Computed values

r2SCAN+rVV10 on rescaled r2SCAN geometries predicts that the V_Al–Ar complex in cobalt aluminide in Pm-3m (remark: not checked against measurements; run without spin, though r2SCAN would give the crystal moments; the small cell strains the interstitial, raising its energy) has a base-10 logarithm of the number of vacancies per host atom needed to bind half of the argon atoms at 100 °C of -96.5, a base-10 logarithm of the number of vacancies per host atom needed to bind half of the argon atoms at 400 °C of -53.5 and a base-10 logarithm of the number of vacancies per host atom needed to bind half of the argon atoms at 800 °C of -33.6.

RPBE on rescaled r2SCAN geometries gives vacancy-trapped argon in ruthenium in P63/mmc (remark: not checked against measurements; the small cell strains the interstitial, raising its energy) a base-10 logarithm of the number of vacancies per host atom needed to bind half of the argon atoms at 100 °C of -106.1, a base-10 logarithm of the number of vacancies per host atom needed to bind half of the argon atoms at 400 °C of -59.3 and a base-10 logarithm of the number of vacancies per host atom needed to bind half of the argon atoms at 800 °C of -37.6.